Computed values

PdPb2 [I4/mcm], (100) surface, 10.3 Å film by HSE06 (remark: doubtful) => near-Fermi-level density of states (DOS, window half-width ≈ 0.2 eV) 0.513 states/eV per atom